Computed values

Crystal	Symmetry	Case	Theory	Density of states within about 0.4 eV of the Fermi level [states/eV per atom]
TiPt₉Pd₂	P4/mmm, no. 123	substitutional cadmium on the palladium site (Cd_Pd), 1/4 substitution	hybrid DFT (HSE06)	0.730
tetra-auricupride (AuCu)	-	substitutional tungsten on the gold site (W_Au), 1/16 substitution	DFT (r2SCAN)	0.356
WPt₉In₂	P4/mmm, no. 123	-	r²SCAN-L	0.517
Hf₄Ru₇Ge₆	Im3̄m, no. 229	substitutional niobium on the hafnium site (Nb_Hf), 1/8 substitution	rev-vdW-DF2	0.562